Calculated properties

r2SCAN predicts that ScAlTa₂O₈ (P2/m, No. 10) has a harmonic mean of the directional hole effective masses of 1.862 mₑ.
TASK predicts that RbLiMgO₂ (C2/m, No. 12) (remark: doubtful) has a harmonic mean of the directional hole effective masses of 3.730 mₑ.
PBEsol predicts that ScGa₅N₆ (P4̄m2, No. 115) has a harmonic mean of the directional hole effective masses of 0.668 mₑ, a G_VRH of 77.74 GPa, an isotropic Young's modulus in the Voigt–Reuss–Hill (VRH) scheme of 203.8 GPa, a c11 of 335.0 GPa and a c12 of 60.00 GPa.
LDA gives RbCdClBr₂ (P2₁/m, No. 11) (remark: doubtful) a harmonic mean of the directional hole effective masses of 2.721 mₑ.
MGGAC predicts that K₂CdGeSe₄ (I4̄2m, No. 121) has a harmonic mean of the directional hole effective masses of 1.022 mₑ.
PBEsol predicts that BeZn₂CdTe₄ (Pm, No. 6) has a harmonic mean of the directional hole effective masses of 0.235 mₑ, a G_VRH of 23.38 GPa, an isotropic Young's modulus in the Voigt–Reuss–Hill (VRH) scheme of 60.62 GPa, a Poisson's ratio from the Hill-averaged bulk and shear moduli of 0.296 and a polycrystalline longitudinal sound velocity of 3.762 km/s.
PBEsol+D3(BJ) predicts that Sr₄BrCl₇ (P4̄3m, No. 215) (remark: doubtful) has a harmonic mean of the directional hole effective masses of 1.066 mₑ.
PBEsol+D3(BJ) gives CaCu₂GeS₄ (I222, No. 23) a harmonic mean of the directional hole effective masses of 0.831 mₑ.